Calculated properties

* adsorbed NH2 on the (111) surface of copper, A = 0.9 nm²: RPBE//rev-vdW-DF2 (remark: a forced packing, past saturation) average formation energy per adsorbate at a coverage of 14.4 nm⁻², relative to gas-phase NH3 and H2 1.46 eV
* V_O in a-In-Ga-O (In:Ga = 1:5), avg. over sites: HISS (remark: a learned potential made the glass; not checked against measurements) (0/+2) level's depth below the conduction band minimum 0.55 eV, (+2/0) charge transition level below the conduction band minimum, after any downhill hop in each charge state 0.26 eV, ε(+2/0) referenced downward from E_CBM, both charge states constrained to one site 0.67 eV
* diamond cubic silicon [Fd-3m, cubic], zinc–fluorine defect pair (Zn_Si–F_i), charge 0, spin 1/2, about Cs symmetry, nucleus: Si with 1 Zn at 2.32 Å and 3 Si at 2.32 to 2.35 Å, 4.12 Å from the atom with the most spin, mean of 2 alike: r²SCAN on HSE06 geometries integrated spin magnetization in the atom's Voronoi volume 0.042 electrons
* (La, Al) co-doped Ruddlesden-Popper Sr2TiO4 (1 La on Sr sites and 1 Al on Ti sites per 4 formula units), lowest arrangement found, stress-free, space group Pmm2, the ideal Ruddlesden-Popper cell's axes a ≤ b: PBEsol on r²SCAN+rVV10 geometries (remark: this method missed its lab check) ion-clamped dielectric constant in the a direction 4.91, electronic dielectric constant ε∞ along b 4.91, optical dielectric constant along the c axis 4.70
* wurtzite beryllium oxide [P63mc, hexagonal], phosphorus at an interstitial site (P_i): G0W0@r²SCAN + r²SCAN relaxation energies (remark: a lower state may be missing; the guest may have taken a host atom's site; an unsure finite-size correction; the host's gap may be too narrow; not converged with the cell's size; not checked against measurements) (+1/+3) level relative to the valence band maximum 4.57 eV, (−3/−1) level relative to the valence band maximum 7.82 eV
* gas-phase IrH(CO)3 + NH3 → IrH2(NH2)(CO)3 oxidative addition transition state, singlet PES: ωB97X-D3(BJ) abs(ν_imag) 1412 cm^-1, net charge of the first reactant fragment from Hirshfeld population analysis 0.05 e
* Si substituting for one Ni atom at a depth of 2.1 Å in Al/Ni-terminated NiAl(110): BEEF-vdW on rescaled rev-vdW-DF2 geometries (remark: the same calculation in rev-vdW-DF2 missed its lab check on pure metals) ΔE for host + Si(s) → host with Si replacing one Ni + Ni(s, ferromagnetic) 1.61 eV, impurity segregation energy, E(this site) − E(same site type 4.2 Å deep) -0.51 eV
* Al-terminated theta-CuAl2(110) joined to Al2-terminated theta-CuAl2(110) through 8.2 × 10¹⁴ atoms cm⁻² of carbon, stack order bottom → top, close-packed rows ∥: PBEsol + Landauer transport (remark: the same calculation in r2SCAN missed its lab check on sharp joins of pure metals; an idealized interface; a lower structure may exist) areal resistance 2.56 fΩ m², average probability of electron reflection 70.2 %, area-normalized Landauer conductance 0.2744 ×10¹⁵ S/m²
* substitutional Mo on the Ti site in amorphous Ti35Al15N50, unweighted average over sites: RPBE on r²SCAN geometries (remark: not checked against measurements; a learned potential made the glass; some hops differ from the host atom's; sites were chosen for an easy hop of the host's atom) binding energy of the solute–V_Ti pair at neighbouring sites (positive = bound) -0.07 eV
* clean RuAl(110) slab, C atom (in C2H5Zn; bonded to 3 H and C) of reacted ZnEt2 (split into C2H5Zn (on Ru) and C2H5 (on Ru)), surface coverage 1.00 nm⁻²: r²SCAN+rVV10 (remark: other products may be lower) smallest bonded C–H distance 1.09 Å, longest C–H bond length 1.10 Å, bond length d(C-C) 1.53 Å, height relative to the topmost heavy atom of the surface before adsorption 4.1 Å
* transformation of H2O2 plus GeH2(OH)(SiH3) into H2O plus GeH2(OH)(OSiH3) under aqueous conditions, undissociated solutes at 1 mol L⁻¹ in pure water, no explicit solvent molecules: ωB97M-V/SMD//B3LYP-D4 (remark: checked against only a few measurements) reaction Gibbs energy ΔrG at 25 °C -450.9 kJ/mol, electronic energy difference ΔEel (products minus reactants) -467.2 kJ/mol
* an O vacancy with 2 N in place of 2 O beside it near the interface of amorphous HfO2 on amorphous In3GaZn2O8, 0.5 Å into the amorphous In3GaZn2O8 from interface 1: r²SCAN (remark: one site in one model; a lower structure may be missing; the defect moves or rebonds away from this site; a nearby site is lower; a lower state of another sort isn't counted; not checked against measurements) energy of the passivating reaction with atom exchange against N2 and O2 molecules (negative when exothermic), Fermi level mid-gap in amorphous In3GaZn2O8 7.13 eV
* amorphous indium-zinc oxide (1:3 In:Zn), O atom (bonded to 1 In and 4 Zn; 3.07 Å from the defect) at an O vacancy (charge +2; the missing O was bonded to 3 In and 1 Zn; nearest metals Zn at 1.7 Å, In at 2.6 Å, In at 2.7 Å, In at 2.8 Å and Zn at 3.2 Å): LAK on r²SCAN geometries (remark: such values missed their lab check; a learned potential made the glass; includes a lasting rearrangement of the glass) C_Q(¹⁷O) 1.43 MHz
* aqueous-phase reaction of HF2⁻ with Ge(GeH3)2F-GeH3 (Ge cluster model) that breaks the Ge-Ge bond, microsolvated by 3 extra waters, 1 mol/L etchant, associative route: PBE0-D3(BJ)/SMD//B3LYP-D4 (remark: this method missed its lab check; ωB97M-V's barriers for Ge and SiGe are far above those from measured etch rates) maximum Gibbs energy rise from the reactants or any minimum to a later transition state at 25 °C 136.4 kJ/mol, log10(k_Eyring/s⁻¹) per bond at 25 °C with 1 mol/L etchant -11.1
* gas-phase reaction Zr(OH)2 → Zr(OH) + OH: CCSD(T)//PBE0-D3(BJ) (remark: not checked against measurements; a ground state's spin is unsure) bond dissociation enthalpy at 298 K 526.3 kJ/mol
* amorphous phase of In-Ga-Zn-O with 1:1:2 cation stoichiometry, O atom (bonded to 1 In, 1 Ga and 1 Zn; 2.96 Å from the defect) at an O vacancy holding one H (charge -1; as H on metal; the missing O was bonded to 2 Ga and 1 Zn; nearest metals Ga at 1.6 Å, Zn at 2.0 Å, In at 3.0 Å, Zn at 3.2 Å and Zn at 3.4 Å): r²SCAN (remark: not checked against measurements; a learned potential made the glass; it may ionize in a larger cell; metals trap two of the electrons, and in HSE06 such forms are almost never as stable as charge +1; includes a lasting rearrangement of the glass; without the cell's charged background, about 0.2 eV higher per unit of positive charge; with the core hole its sign may differ) initial-state O 1s binding energy relative to the average for oxygen in the defect-free film -0.30 eV, O 1s binding energy shift in the initial-state approximation, relative to the same atom without the defect -0.11 eV